1. manganese sesquioxide (space group Cmcm): DFT-PBEsol formation enthalpy -1.49 eV/atom; vs experimental value: Mn2O3 (cubic, Ia-3): formation enthalpy = -959 kJ/mol
2. HfPdS4 (space group P2/m): LAK (remark: doubtful: it includes the strain energy of another functional's geometry) formation enthalpy -0.96 eV/atom
3. Zr2S3Se (space group R3m): PBE+D3(BJ) formation enthalpy -1.41 eV/atom
4. Cr2VWMn4 (space group R-3m): revPBE (remark: doubtful: it includes the strain energy of another functional's geometry) formation enthalpy 0.09 eV/atom
5. pyrite-type PtBi2 (space group Pa-3): DFT-PBEsol formation enthalpy -0.24 eV/atom
6. GST (space group Cm): DFT-PBEsol formation enthalpy -0.06 eV/atom; vs experimental value: Ge2Sb2Te5 (layered tetradymite-like, P-3m1): formation enthalpy = -0.1107 eV/atom (298 K, silver-saturated, extrapolated from 455-505 K, EMF of galvanic cells)
7. Mn6PbGe (space group P-6m2): optB86b-vdW (remark: doubtful: it includes the strain energy of another functional's geometry) formation enthalpy 0.24 eV/atom
8. SiSn (space group C2/c): PW91 (remark: doubtful: it includes the strain energy of another functional's geometry) formation enthalpy 0.10 eV/atom
9. BaSrTa2O6 (space group P4/mmm): DFT (LDA) formation enthalpy -3.28 eV/atom
10. Pb2HfTiO6 (space group I4mm): MACE-MPA-0 (machine-learned potential) formation enthalpy -2.59 eV/atom
11. Hf2ZrTiSi4 (space group Pm): revPBE (remark: doubtful: it includes the strain energy of another functional's geometry) formation enthalpy -0.81 eV/atom
12. SrCd2PSb (space group P3m1): DFT (LDA) formation enthalpy -0.54 eV/atom
13. NaCdAsO4 (space group Pnma): DFT (LDA) (remark: doubtful: it includes the strain energy of another functional's geometry) formation enthalpy -1.71 eV/atom
14. CdIn2SnO6 (space group P-6m2): MACE-MPA-0 (machine-learned potential) formation enthalpy -1.44 eV/atom
15. SnZnSe2 (space group P4/mmm): DFT (LDA) formation enthalpy 0.01 eV/atom
16. ZnBe2N2 (space group P-3m1): DFT (LDA) (remark: doubtful: it includes the strain energy of another functional's geometry) formation enthalpy -0.86 eV/atom
17. W2Sn2SSe7 (space group P3m1): PBE+D3(BJ) formation enthalpy -0.26 eV/atom
18. VCr2Sn (space group Ama2): DFT-PBE formation enthalpy 0.13 eV/atom
19. lead iron tantalate (space group P4/mmm): DFT-PBEsol formation enthalpy -1.79 eV/atom
20. WZr4C5 (space group R-3m): DFT-PBEsol formation enthalpy -0.75 eV/atom
21. Sc5Co4Si6 (space group Immm): DFT-PBE formation enthalpy -0.79 eV/atom
22. Fe5Mn (space group P-3m1): DFT-PBE formation enthalpy 0.12 eV/atom
23. Mn3AlC (space group Pm-3m), ferromagnetic: WC formation enthalpy -0.22 eV/atom
24. KTlAl2F8 (space group Cmmm): PET-MAD-S 1.6 (machine-learned potential) formation enthalpy -3.47 eV/atom